Calculated properties

| Crystal | Space group | Functional | Remark | Heat of formation [eV/atom] |
|---|---|---|---|---|
| GeMo3Si2 | P4/mmm | PBEsol | - | -0.11 |
| Cd5SSeTe3 | P1 | HSE06 | - | -0.66 |
| KRbSSe | P3m1 | WC | - | -0.92 |
| Ge2Ni3Pd3Si | P-62m | r2SCAN | - | -0.49 |
| MoNi3 | R-3m | r2SCAN | - | 0.19 |
| BaTe3 | C2/m | PBEsol+SOC | doubtful: it includes the strain energy of another functional's geometry | -0.83 |
| Hf2InN | P63/mmc | PET-MAD-S 1.6 (machine-learned potential) | - | -1.15 |
| Mg2Se3TeZn2 | C2 | vdW-DF | - | -0.98 |
| Mo2Si4TaV | Pmm2 | PBEsol | - | -0.32 |
| CLu3Sn | Pm-3m | PBEsol+SOC | doubtful: it includes the strain energy of another functional's geometry | -0.70 |
| NbAu | Pmma | LDA | - | -0.18 |
| HfSe2 | Fddd | PET-OMat-S (machine-learned potential) | - | -1.29 |
| Cd2Mg3S6Zn | P-4m2 | PBEsol | - | -1.05 |
| HfMo2Ta | P4/mmm | HSE06 | - | -0.01 |
| Co3Ru3Ta2 | Fmmm | LDA | - | -0.22 |
| Al3V4 | I4/mmm | HSE06 | doubtful: it includes the strain energy of another functional's geometry | -0.29 |